{"compound": "YMg₅Rh₂", "space_group": "Immm", "method": "r2SCAN", "volume [Å³/atom]": 20.4}
{"compound": "Ag2AlGeSe4", "space_group": "I-4", "method": "r²SCAN+rVV10", "ρλ along the worst axis [×10⁻¹⁶ Ω m²]": 108, "degree of spin polarization of the current [%]": -21}
{"compound": "Fe₂Ge", "space_group": "P-62m", "method": "r2SCAN", "intensity reflection coefficient at 450 nm [%]": 53, "intensity reflection coefficient at 550 nm [%]": 59, "intensity reflection coefficient at 633 nm [%]": 62, "intensity reflection coefficient at 650 nm [%]": 63}
{"compound": "Rb₄H₂S", "space_group": "I4₁/amd", "method": "r²SCAN+rVV10", "nearest-neighbour Rb–H distance [Å]": 2.96, "nearest-neighbour Rb–S distance [Å]": 3.20}
{"compound": "CaAgF₃", "space_group": "Pnma", "method": "r²SCAN shifted to the HSE06 gap", "long-wavelength refractive index": 1.56, "high-frequency relative permittivity": 2.43, "refractive index at a wavelength of 589 nm": 1.57, "long-wavelength birefringence": 0.007, "optical birefringence at 589 nm": 0.008, "Abbe coefficient": 61}
{"compound": "CuSiO₃·H₂O", "space_group": "R-3", "method": "r²SCAN shifted to the HSE06 gap", "ordinary index no at 589 nm (E ⊥ c)": 1.64, "refractive index at 589 nm for light polarized along c": 1.70}
{"compound": "La₄PtTe₂S", "space_group": "P2/m", "method": "r²SCAN+rVV10", "Te 5s PDOS per atom integrated over occupied states": 1.6, "mean energy of the filled tellurium 5s states measured from the Fermi level [eV]": -11.82, "Te 5p PDOS per atom integrated over occupied states": 4.4, "mean energy of the filled tellurium 5p states measured from the Fermi level [eV]": -3.49, "S 3p PDOS per atom integrated over occupied states": 4.6, "mean energy of the filled sulfur 3p states measured from the Fermi level [eV]": -4.44}
{"compound": "Hf₂Co₂Ni", "space_group": "Immm", "method": "r2SCAN", "Hf 5d PDOS per atom integrated over occupied states": 3.1, "mean energy of the filled hafnium 5d states measured from the Fermi level [eV]": -2.59, "Co 3d PDOS per atom integrated over occupied states": 7.9, "mean energy of the filled cobalt 3d states measured from the Fermi level [eV]": -2.10, "Ni 3d PDOS per atom integrated over occupied states": 8.8, "mean energy of the filled nickel 3d states measured from the Fermi level [eV]": -1.88}
{"compound": "In4SbTe3", "space_group": "I4/mmm", "method": "r²SCAN+rVV10", "11 component of the elastic stiffness tensor in Voigt notation [GPa]": 98.6, "12 component of the elastic stiffness tensor in Voigt notation [GPa]": 30.0, "13 component of the elastic stiffness tensor in Voigt notation [GPa]": 30.5, "33 component of the elastic stiffness tensor in Voigt notation [GPa]": 94.8, "44 component of the elastic stiffness tensor in Voigt notation [GPa]": 17.9, "66 component of the elastic stiffness tensor in Voigt notation [GPa]": 18.9}
{"compound": "Y2Rh3PdGa4", "space_group": "P-4m2", "method": "r2SCAN", "bulk modulus [GPa]": 135}
{"compound": "Sr2LaBiO6", "space_group": "P21/c", "method": "r2SCAN", "electron effective mass [m_e]": 0.65}
{"compound": "Sc6Ge5", "space_group": "Ibam", "method": "r2SCAN", "interband imaginary permittivity ε″ at 0.5 eV": 33, "interband imaginary permittivity ε″ at 0.75 eV": 29, "interband imaginary permittivity ε″ at 1 eV": 32, "interband imaginary permittivity ε″ at 1.25 eV": 26, "interband imaginary permittivity ε″ at 1.5 eV": 22, "interband imaginary permittivity ε″ at 2 eV": 22}
{"compound": "Hf₃O", "space_group": "R32", "method": "r2SCAN", "mean net atomic charge of Hf from Bader analysis [e]": 0.50, "mean net atomic charge of O from Bader analysis [e]": -1.51}
{"compound": "chromium arsenate (CrAsO₄)", "space_group": "I4₁md", "method": "r²SCAN+U", "ab-plane effective electron mass [m_e]": 0.46, "electron effective mass along [001] [m_e]": 0.52}
{"compound": "ScMg₂Zn₉", "space_group": "R-3m", "method": "r2SCAN", "minimum Zn–Zn interatomic distance [Å]": 2.54, "nearest-neighbour Mg–Zn distance [Å]": 2.93, "nearest-neighbour Sc–Zn distance [Å]": 2.96}
{"compound": "LaMnO4", "space_group": "P21/c", "method": "HSE06", "calculated band-gap energy [eV]": 2.95}